{"formula": "reaction intermediate along the gas-phase insertion pathway from YCl3 and SiF2 to Y(SiClF2)Cl2", "case": "singlet, containing both reactant and product bonds, off the reaction pathway", "xc": "ωB97X-D3(BJ)", "Y-Cl distance (bond that the reaction breaks) [Å]": 2.62, "Y-Cl Mayer bond order (bond that the reaction breaks)": 0.52, "Y-Si distance (bond that the reaction forms) [Å]": 3.06, "Y-Si Mayer bond order (bond that the reaction forms)": 0.06, "Si-Cl distance (bond that the reaction forms) [Å]": 2.37, "Si-Cl Mayer bond order (bond that the reaction forms)": 0.66}